| Formula | Symmetry | System | Method | Remark | Misfit volume per Ru solute atom with respect to the pure host [Å3] |
|---|---|---|---|---|---|
| Mo | No. 229 | ordered alloy with ruthenium at a site fraction x = 1/16 on the molybdenum sublattice, Mo15Ru (Pm-3m), neutral cell | r²SCAN | good to about 1 Å³ | -2.0 |